{"formula": "LaNiGe", "sg": "P4/nmm", "case": "(100) surface, 4.2 Å film", "xc": "r²SCAN", "density of states within about 0.2 eV of the Fermi level [states/eV per atom]": 1.011}
{"formula": "Ba2In4GeSn3", "sg": "P-4m2, No. 115", "case": "Ge(In) (q = 0) (site 1 of 3), supercell size: 30 atoms", "xc": "HSE", "density of states within about 0.4 eV of the Fermi level [states/eV per atom]": 0.316}
{"formula": "NiCuZnAl", "sg": "F-43m, No. 216", "xc": "GGA-PBEsol", "energy of formation [eV per atom]": -0.33}
{"formula": "Ag2ZnSnS4", "sg": "I-42m", "case": "Be substituting for Ag, 1 in 8", "xc": "GGA-PBEsol", "remark": "doubtful", "calculated widest gap near the Fermi level [eV]": 0.309}